cation-codoped polar orthorhombic HfO₂ containing In (6.25% of cation sites) and Nb (6.25% of cation sites), zero external stress, random alloy modelled by one Hf₂₈In₂Nb₂O₆₄ SQS; HSE06 on r2SCAN+rVV10 geometries (remark: not checked against measurements); theoretical band gap (counting any defect levels): 4.67 eV
organosilicate glass (SiCOH) with CH3/Si = 1/3 (Si₃₀C₁₀O₅₅H₃₀ model), one N2 molecule, bottleneck of one cell, d(center–nearest atom) = 1.34 Å in the unperturbed host, guest–host d_min = 2.47 Å for N···H; r2SCAN on r2SCAN+rVV10 geometries (remark: not checked against measurements; the glass is a bond-switching model); gas permeation barrier, taken as the maximum insertion energy along the easiest path through the glass with respect to the free gas: 0.74 eV